{"compound": "Cmce BaSiN2(010) on Fm-3m CaF2(110)", "method": "r2SCAN+rVV10", "work of separation [J/m²]": 0.63, "minimum atom–atom distance between film and substrate [Å]": 2.71, "interface dipole barrier [eV]": -0.91}
{"compound": "tetragonal indium (110)/tetragonal tristrontium silicate (101)", "method": "r2SCAN+rVV10 with HSE06 band edges", "remark": "this method failed a lab check: a barrier's change between two metals on one substrate", "Schottky barrier Φn [eV]": 2.73, "Schottky barrier Φp [eV]": 2.88}
{"compound": "monoclinic tantalum pentoxide (111)/monoclinic gadolinium niobate (010) stack", "method": "r2SCAN+rVV10", "work of separation [J/m²]": 1.17, "minimum atom–atom distance between film and substrate [Å]": 2.04, "interface dipole barrier [eV]": 0.83}
{"compound": "cobalt monosilicide deposited on gallium nitride (0001)", "method": "r2SCAN with HSE06 band edges", "remark": "this method failed its lab check", "Schottky barrier Φn [eV]": 0.69, "Schottky barrier Φp [eV]": 2.47}
{"compound": "PbTi0.75Sn0.25O3/BaTi0.25Zr0.75O3 heterostructure on a (001) BaSn0.5Ti0.5O3 substrate", "method": "a dielectric-dependent hybrid + SOC", "remark": "this method failed a lab check: barrier for electrons", "conduction band step from PbTi0.75Sn0.25O3 to BaTi0.25Zr0.75O3 [eV]": 0.614}
{"compound": "lead deposited on InGaAs2 (001)", "method": "r2SCAN with HSE06 band edges", "remark": "this method failed a lab check: a barrier's change between two contacts on one III–V crystal; this method failed a lab check: a barrier's change between two nitrides or other such compounds on Si or Ge", "Schottky barrier Φn [eV]": 0.12, "Schottky barrier Φp [eV]": 0.40}
{"compound": "monoclinic lanthanum disilicate (011) (distorted by relaxation)/cubic rhodium (110) stack", "method": "r2SCAN+rVV10", "remark": "this method missed its lab check", "bulk static dielectric constant of the film material along the film normal": 11.3, "optical dielectric constant of the film's bulk crystal along the film normal": 3.26}
{"compound": "hexagonal indium nitride (10-10)/orthorhombic tantalum(V) nitride (110) stack", "method": "r2SCAN+rVV10", "work of separation [J/m²]": 2.64, "minimum atom–atom distance between film and substrate [Å]": 2.07, "interface dipole barrier [eV]": -0.43}